Computed values

According to rev-vdW-DF2, an adlayer of CN on Si-terminated hexagonal MoSi2(10-11) (1.07 nm² cell) (remark: not checked against measurements; the surface itself rearranges; may be far too high, as forms that rebuild the surface were set aside) has an integral formation energy per adsorbate at 14.1 nm⁻² coverage, vs. CH<sub>4</sub>(g), NH<sub>3</sub>(g) and H<sub>2</sub>(g) of 2.74 eV.

According to r2SCAN+rVV10//rev-vdW-DF2, the (111) facet of NiSi, Ni/Si-terminated, with adsorbed CH<sub>2</sub>CHCH<sub>2</sub> (supercell area of 1.16 nm²) (remark: not checked against measurements; the surface itself rearranges; lies above a mixture of thinner and denser layers in rev-vdW-DF2) has an E<sub>f</sub> per adsorbate at 4.3 nm⁻² (average, referenced to CH<sub>4</sub>(g) and H<sub>2</sub>(g)) of 2.38 eV.

According to rev-vdW-DF2, atomic Cl adlayer on Al-terminated Al<sub>3</sub>Ti(110) (supercell area of 1.4 nm²) (remark: not checked against measurements; the surface itself rearranges; may be far too high, as forms that rebuild the surface were set aside) has an E<sub>f</sub> per adsorbate at 10.0 nm⁻² (average, referenced to Cl<sub>2</sub>(g)) of -2.17 eV, an E<sub>f</sub> per adsorbate at 11.4 nm⁻² (average, referenced to Cl<sub>2</sub>(g)) of -2.04 eV and an E<sub>f</sub> per adsorbate at 12.9 nm⁻² (average, referenced to Cl<sub>2</sub>(g)) of -1.93 eV.

At the rev-vdW-DF2 level, an adlayer of OH on Al/Ir-terminated IrAl(110) (1.02 nm² cell) (remark: not checked against measurements; the surface itself rearranges; lies above a mixture of thinner and denser layers in rev-vdW-DF2) shows an E<sub>f</sub> per adsorbate at 9.8 nm⁻² (average, referenced to H<sub>2</sub>O(g) and H<sub>2</sub>(g)) of -0.63 eV.

According to optB88-vdW//rev-vdW-DF2, C5H5 adsorbed on the Al/Rh-terminated RhAl(110) surface (supercell area of 1.01 nm²) (remark: not checked against measurements) has an E<sub>f</sub> per adsorbate at 1.0 nm⁻² (average, referenced to CH<sub>4</sub>(g) and H<sub>2</sub>(g)) of 4.94 eV, an E<sub>f</sub> per adsorbate at 2.0 nm⁻² (average, referenced to CH<sub>4</sub>(g) and H<sub>2</sub>(g)) of 4.94 eV, an E<sub>f</sub> per adsorbate at 3.0 nm⁻² (average, referenced to CH<sub>4</sub>(g) and H<sub>2</sub>(g)) of 5.04 eV and an E<sub>f</sub> per adsorbate at 4.0 nm⁻² (average, referenced to CH<sub>4</sub>(g) and H<sub>2</sub>(g)) of 5.23 eV.

According to r2SCAN+rVV10//rev-vdW-DF2, an adlayer of SiF on Si-terminated C49-TiSi2(021) (axes a < c < b) (1.36 nm² cell) (remark: not checked against measurements; the surface itself rearranges) has an integral formation energy per adsorbate at 5.9 nm⁻² coverage, vs. HF(g), SiH<sub>4</sub>(g) and H<sub>2</sub>(g) of -1.51 eV, an integral formation energy per adsorbate at 7.4 nm⁻² coverage, vs. HF(g), SiH<sub>4</sub>(g) and H<sub>2</sub>(g) of -1.47 eV and an integral formation energy per adsorbate at 9.6 nm⁻² coverage, vs. HF(g), SiH<sub>4</sub>(g) and H<sub>2</sub>(g) of -1.40 eV.

According to optB88-vdW//rev-vdW-DF2, the (110) facet of CoAl, Al/Co-terminated, with adsorbed Al(CH<sub>3</sub>) (supercell area of 0.91 nm²) (remark: not checked against measurements) has a mean formation energy per adsorbate at 8.8 per nm², against Al(s), CH<sub>4</sub>(g) and H<sub>2</sub>(g) of -0.86 eV.

According to optB88-vdW//rev-vdW-DF2, CH<sub>3</sub>O adsorbed on Si-terminated tetragonal WSi<sub>2</sub>(112) (supercell area of 1.24 nm²) (remark: not checked against measurements) has an integral formation energy per adsorbate at 0.8 nm⁻² coverage, vs. CH<sub>4</sub>(g), H<sub>2</sub>O(g) and H<sub>2</sub>(g) of -0.49 eV, an integral formation energy per adsorbate at 2.4 nm⁻² coverage, vs. CH<sub>4</sub>(g), H<sub>2</sub>O(g) and H<sub>2</sub>(g) of -0.48 eV and an integral formation energy per adsorbate at 4.8 nm⁻² coverage, vs. CH<sub>4</sub>(g), H<sub>2</sub>O(g) and H<sub>2</sub>(g) of -0.49 eV.

According to rev-vdW-DF2, an adlayer of atomic Cl on Si-terminated PtSi(011) (axes b < a < c) (supercell area of 1.58 nm²) (remark: not checked against measurements) has an E<sub>f</sub> per adsorbate at 7.6 nm⁻² (average, referenced to Cl<sub>2</sub>(g)) of -1.97 eV.

At the r2SCAN+rVV10//rev-vdW-DF2 level, a MeCp adlayer on the Rh(211) surface (supercell area of 1.07 nm²) (remark: not checked against measurements; the slab's lower magnetic state isn't used) shows an E<sub>f</sub> per adsorbate at 0.9 nm⁻² (average, referenced to CH<sub>4</sub>(g) and H<sub>2</sub>(g)) of 4.39 eV, an E<sub>f</sub> per adsorbate at 1.9 nm⁻² (average, referenced to CH<sub>4</sub>(g) and H<sub>2</sub>(g)) of 4.46 eV and an E<sub>f</sub> per adsorbate at 2.8 nm⁻² (average, referenced to CH<sub>4</sub>(g) and H<sub>2</sub>(g)) of 4.73 eV.

At the RPBE//rev-vdW-DF2 level, ethylcyclopentadienyl adsorbates on iridium (111) (supercell area of 1.61 nm²) (remark: not checked against measurements; a forced packing, past saturation) shows an E<sub>f</sub> per adsorbate at 4.3 nm⁻² (average, referenced to CH<sub>4</sub>(g) and H<sub>2</sub>(g)) of 9.12 eV.

According to r2SCAN+rVV10//rev-vdW-DF2, an adlayer of atomic Si on Si-terminated IrSi(011) (axes b < a < c) (1.57 nm² cell) (remark: not checked against measurements; at best metastable in rev-vdW-DF2) has an E<sub>f</sub> per adsorbate at 15.3 nm⁻² (average, referenced to SiH<sub>4</sub>(g) and H<sub>2</sub>(g)) of -0.33 eV and an E<sub>f</sub> per adsorbate at 17.8 nm⁻² (average, referenced to SiH<sub>4</sub>(g) and H<sub>2</sub>(g)) of -0.11 eV.

According to optB88-vdW//rev-vdW-DF2, an adlayer of SiCl on Si-terminated TaSi2(10-12) (1.53 nm² cell) (remark: not checked against measurements; the surface itself rearranges) has an integral formation energy per adsorbate at 5.2 nm⁻² coverage, vs. SiH<sub>4</sub>(g), HCl(g) and H<sub>2</sub>(g) of -1.43 eV, an integral formation energy per adsorbate at 6.5 nm⁻² coverage, vs. SiH<sub>4</sub>(g), HCl(g) and H<sub>2</sub>(g) of -1.34 eV, an integral formation energy per adsorbate at 10.5 nm⁻² coverage, vs. SiH<sub>4</sub>(g), HCl(g) and H<sub>2</sub>(g) of -0.97 eV and an integral formation energy per adsorbate at 11.1 nm⁻² coverage, vs. SiH<sub>4</sub>(g), HCl(g) and H<sub>2</sub>(g) of -0.89 eV.

At the r2SCAN+rVV10//rev-vdW-DF2 level, an adlayer of tmm on Ru(10-11) (0.93 nm² cell, tmm: trimethylenemethane) (remark: a forced packing, past saturation) shows an E<sub>f</sub> per adsorbate at 5.4 nm⁻² (average, referenced to CH<sub>4</sub>(g) and H<sub>2</sub>(g)) of 4.18 eV.

According to r2SCAN+rVV10//rev-vdW-DF2, an adlayer of atomic Al on Al-terminated Ni2Al3(10-11) (1.21 nm² cell) (remark: not checked against measurements) has an adlayer formation energy per adsorbate at 0.8/nm², with bulk Al as the reference state of 0.00 eV, an adlayer formation energy per adsorbate at 2.5/nm², with bulk Al as the reference state of -0.12 eV and an adlayer formation energy per adsorbate at 4.1/nm², with bulk Al as the reference state of -0.08 eV.

According to r2SCAN+rVV10//rev-vdW-DF2, the (110) facet of NiAl, Al/Ni-terminated, with adsorbed CN (supercell area of 0.94 nm²) (remark: not checked against measurements; at best metastable in rev-vdW-DF2; lies above a mixture of thinner and denser layers in rev-vdW-DF2; may be far too high, as forms that rebuild the surface were set aside) has an integral formation energy per adsorbate at 11.7 nm⁻² coverage, vs. CH<sub>4</sub>(g), NH<sub>3</sub>(g) and H<sub>2</sub>(g) of 3.39 eV.